Simulation summary

At the r2SCAN+SOC level, the PtIr5(101) surface (space group P4/mmm, No. 123) (10.6 Å film) shows an E_vac − EF of 5.1 eV.